DFT results

| Compound | Symmetry | Functional | Result |
|---|---|---|---|
| B2 GaCo | Pm$\bar{3}$m, no. 221 | LDA | density of states within about 0.2 eV of the Fermi level 0.702 states/eV per atom; mean Fermi velocity 2.716 10⁵ m/s |
| Zr2AuNiCu2In2 | P-4m2 | HSE06 | density of states within about 0.2 eV of the Fermi level 0.193 states/eV per atom |